Computed values

1. the reaction AlH2(acac)* → AlH(acac)* + H* on Al/Ru-terminated RuAl(110), acac: acetylacetonate: harmonic transition-state theory on optB88-vdW//rev-vdW-DF2 (remark: the same calculation in rev-vdW-DF2 missed its lab check on barriers) decadic logarithm of the forward rate coefficient in s⁻¹ at 200 °C 12.0, decadic logarithm of the forward rate coefficient in s⁻¹ at 300 °C 12.2, decadic logarithm of the forward rate coefficient in s⁻¹ at 400 °C 12.4, log₁₀ of the surface reaction probability per collision from the gas phase at 300 °C 0.0
2. bond cleavage in HCHO* to yield CH2* and O* on Rh(111) with an acetylacetonate adlayer of 1.9 ligands nm⁻², 1.57 nm² cell, acac: acetylacetonate: harmonic transition-state theory on optB88-vdW//rev-vdW-DF2 (remark: the same calculation in rev-vdW-DF2 missed its lab check on clean surfaces' barriers) decadic logarithm of the forward rate coefficient in s⁻¹ at 200 °C 2.2, decadic logarithm of the forward rate coefficient in s⁻¹ at 300 °C 4.1, decadic logarithm of the forward rate coefficient in s⁻¹ at 400 °C 5.5, log10 of the reverse reaction rate per site in s⁻¹ at unit coverages and 300 °C 2.7
3. reaction RuO(EtCp)* → RuO* + (EtCp)* on Ru(10-15): harmonic transition-state theory on r²SCAN+rVV10//rev-vdW-DF2 (remark: the same calculation in rev-vdW-DF2 missed its lab check on barriers; an adsorbate's ring lies on the surface, and has nearly left its metal; the barrier may be too low, as DFT didn't follow the whole path) decadic logarithm of the forward rate coefficient in s⁻¹ at 200 °C 8.2, decadic logarithm of the forward rate coefficient in s⁻¹ at 300 °C 9.0, decadic logarithm of the forward rate coefficient in s⁻¹ at 400 °C 9.7
4. CH3OH(ads) → CH3(ads) + OH(ads) on EtCp-precovered Ir(211) (1.6 (EtCp) per nm²), A = 1.82 nm²: harmonic transition-state theory on r²SCAN+rVV10//rev-vdW-DF2 (remark: the same calculation in rev-vdW-DF2 missed its lab check on clean surfaces' barriers) decadic logarithm of the forward rate coefficient in s⁻¹ at 200 °C -2.4, decadic logarithm of the forward rate coefficient in s⁻¹ at 300 °C 0.3, decadic logarithm of the forward rate coefficient in s⁻¹ at 400 °C 2.1, log10 of the reverse reaction rate per site in s⁻¹ at unit coverages and 300 °C -12.1, log10 γ (reaction probability per gas-phase collision with the surface, no blocking by the layer, 300 °C) -8.2
5. cyclo[CH(SiH2)CHCHCHCH](ad) → C5H5(ad) + SiH2(ad) reaction on the Si termination of HfSi(210) (unit cell with b < c < a): harmonic transition-state theory on optB88-vdW//rev-vdW-DF2 (remark: the same calculation in rev-vdW-DF2 missed its lab check on barriers) decadic logarithm of the forward rate coefficient in s⁻¹ at 200 °C 11.0, decadic logarithm of the forward rate coefficient in s⁻¹ at 300 °C 11.6, decadic logarithm of the forward rate coefficient in s⁻¹ at 400 °C 12.0, log10 of the reverse reaction rate per site in s⁻¹ at unit coverages and 300 °C 4.0
6. dissociation of adsorbed HCN into CH* and N* on Al-terminated ZrAl3(110) (D0₂₃ structure): harmonic transition-state theory on RPBE//rev-vdW-DF2 decadic logarithm of the forward rate coefficient in s⁻¹ at 200 °C 6.9, decadic logarithm of the forward rate coefficient in s⁻¹ at 300 °C 8.0, decadic logarithm of the forward rate coefficient in s⁻¹ at 400 °C 8.8, log10 of the reverse reaction rate per site in s⁻¹ at unit coverages and 300 °C 0.3, log₁₀ of the surface reaction probability per collision from the gas phase at 300 °C -0.1
7. *MoOCl4 → *MoCl4 + *O on Mo(110) predosed with zinc to 14.3 atoms nm⁻², A = 1.12 nm²: harmonic transition-state theory on optB88-vdW//rev-vdW-DF2 (remark: the same calculation in rev-vdW-DF2 missed its lab check on clean surfaces' barriers; only an estimate, as no saddle converged; may be too fast, as any rise to the separated fragments isn't counted) decadic logarithm of the forward rate coefficient in s⁻¹ at 200 °C -3.9, decadic logarithm of the forward rate coefficient in s⁻¹ at 300 °C -1.0, decadic logarithm of the forward rate coefficient in s⁻¹ at 400 °C 1.1, log₁₀ of the surface reaction probability per collision from the gas phase at 300 °C 0.0
8. elementary step SiF2CH3* → CH3* + SiF2* on Ti5Si3(0001) with mixed Si/Ti termination: harmonic transition-state theory on r²SCAN+rVV10//rev-vdW-DF2 (remark: the same calculation in rev-vdW-DF2 missed its lab check on barriers; run without spin, with rev-vdW-DF2's change with spin added; the program warned about an electronic state) decadic logarithm of the forward rate coefficient in s⁻¹ at 200 °C -4.7, decadic logarithm of the forward rate coefficient in s⁻¹ at 300 °C -1.5, decadic logarithm of the forward rate coefficient in s⁻¹ at 400 °C 0.7, log10 of the reverse reaction rate per site in s⁻¹ at unit coverages and 300 °C -3.4
9. the reaction W(cyclo[CCHCHCHCHCH])* → W* + cyclo[CCHCHCHCHCH]* on W(110): harmonic transition-state theory on r²SCAN+rVV10//rev-vdW-DF2 (remark: the same calculation in rev-vdW-DF2 missed its lab check on barriers; an adsorbate's ring lies on the surface, and has nearly left its metal) decadic logarithm of the forward rate coefficient in s⁻¹ at 200 °C 3.1, decadic logarithm of the forward rate coefficient in s⁻¹ at 300 °C 4.8, decadic logarithm of the forward rate coefficient in s⁻¹ at 400 °C 6.1
10. reaction Co(CO)3(NO)* → Co(CO)2(NO)* + CO* on Si-terminated CoSi2(111) precovered with 2.7 N(CH3)2 per nm², A = 1.12 nm²: harmonic transition-state theory on rev-vdW-DF2 (remark: this method missed its lab check on clean surfaces' barriers; DFT didn't follow the whole path; may be too fast, as any rise to the separated fragments isn't counted) decadic logarithm of the forward rate coefficient in s⁻¹ at 200 °C 5.6, decadic logarithm of the forward rate coefficient in s⁻¹ at 300 °C 6.5, decadic logarithm of the forward rate coefficient in s⁻¹ at 400 °C 7.1
11. reaction Ni(tmeda)Cl* → Ni(tmeda)* + Cl* on Si-terminated NiSi2(111), tmeda: tetramethylethylenediamine: harmonic transition-state theory on r²SCAN+rVV10//rev-vdW-DF2 (remark: the same calculation in rev-vdW-DF2 missed its lab check on barriers) decadic logarithm of the forward rate coefficient in s⁻¹ at 200 °C 10.0, decadic logarithm of the forward rate coefficient in s⁻¹ at 300 °C 10.5, decadic logarithm of the forward rate coefficient in s⁻¹ at 400 °C 10.8, log10 of the reverse reaction rate per site in s⁻¹ at unit coverages and 300 °C 5.3
12. CH3C(CH3)NCCH3* → CH3C(CH3)N* + CH3C* on Al-terminated Ni2Al3(10-11): harmonic transition-state theory on optB88-vdW//rev-vdW-DF2 (remark: the same calculation in rev-vdW-DF2 missed its lab check on barriers) decadic logarithm of the forward rate coefficient in s⁻¹ at 200 °C 4.3, decadic logarithm of the forward rate coefficient in s⁻¹ at 300 °C 6.1, decadic logarithm of the forward rate coefficient in s⁻¹ at 400 °C 7.3, log10 of the reverse reaction rate per site in s⁻¹ at unit coverages and 300 °C -8.5